Formula & System & Theory & Remark & Nuclear quadrupole coupling constant C_Q of ²H [MHz] & Quadrupolar asymmetry \\
\hline
amorphous GaZnO_x (Ga/Zn = 1/2) & H atom (of a hydroxyl; nearest O at 0.981 and 2.02 Å; its O has Ga at 1.94 Å (which has 3 O), Zn at 2.10 Å (4 O), Zn at 2.12 Å (4 O)) at interstitial H (charge -1; as a hydroxyl; nearest metals Zn at 2.4 Å, Zn at 2.5 Å, Ga at 2.6 Å, Zn at 2.7 Å and Ga at 3.2 Å) & HSE06 on r2SCAN geometries & such values missed their lab check, which had only other elements; a learned potential made the glass; the structure isn't a minimum in HSE06; metals trap two of the electrons, and in HSE06 such forms are almost never as stable as charge +1; includes a lasting rearrangement of the glass & 0.251 & 0.02 \\
amorphous Ga-Zn oxide (Ga:Zn = 2:1) & H atom (neighbours Ga at 1.58 Å (which has 3 O), Zn at 2.10 Å (4 O); nearest O at 2.49 and 2.60 Å) at interstitial H (charge -1; as H on metal; nearest metals Ga at 1.6 Å, Zn at 2.1 Å, Zn at 2.8 Å, Ga at 2.9 Å and Zn at 3.5 Å) & LAK on r2SCAN geometries & such values missed their lab check, which had only other elements; a learned potential made the glass; usually not the lowest form at this charge; includes a lasting rearrangement of the glass & 0.071 & 0.15 \\